First-principles data

Si-doped polar orthorhombic (Pca2_1) ZrO2 with Si on 6.25% of the cation sites and uncompensated vacancies on 3.12% of the O sites, 0 GPa, Zr30Si2O62 quasirandom supercell, single configuration; r²SCAN+rVV10; average Bader charge of Si: 2.70 e; average Bader charge of Zr: 2.64 e; average Bader charge of O: -1.36 e
amorphous form of TiSi, spin-unpolarized; r2SCAN meta-GGA (remark: a learned potential made the glass); mean Bader charge of Si: -1.16 e; mean Bader charge of Ti: 1.16 e
non-polar orthorhombic HfO2 (space group Pbcn) doped with 6.25 cat.% Si, epitaxial constraint: polar phase (001), biaxial strain +3%, orientation of lowest energy for this phase, 1 SQS, Hf30Si2O64; r²SCAN+rVV10; average Bader charge of Si: 3.32 e; average Bader charge of Hf: 2.74 e; average Bader charge of O: -1.39 e
tetragonal (P42/nmc) HfO2 with Si on 18.8% of the cation sites, stress-free, one quasi-random Hf26Si6O64 cell; r²SCAN+rVV10 (remark: the tetragonal cell is distorted, and is tetragonal only on average); average Bader charge of Si: 3.31 e; average Bader charge of Hf: 2.73 e; average Bader charge of O: -1.42 e
ZrO2, tetragonal, S.G. P42/nmc, 6.25% of cation sites occupied by Si, epitaxial constraint: polar phase (111), biaxial strain +1%, orientation of lowest energy for this phase, 1 SQS, Zr30Si2O64; r²SCAN+rVV10 (remark: the tetragonal cell is distorted, and is tetragonal only on average); average Bader charge of Si: 3.30 e; average Bader charge of Zr: 2.69 e; average Bader charge of O: -1.37 e
Si-substituted Pbcn HfO2 (6.25% of cation sites) containing uncompensated O-site vacancies on 1.56% of O sites, 0 GPa, Hf30Si2O63 quasirandom supercell, single configuration; r²SCAN+rVV10; average Bader charge of Si: 3.32 e; average Bader charge of Hf: 2.69 e; average Bader charge of O: -1.39 e
a random diamond-cubic Si0.917Ge0.083 alloy; r2SCAN meta-GGA; average Bader charge of Si: 0.03 e; average Bader charge of Ge: -0.36 e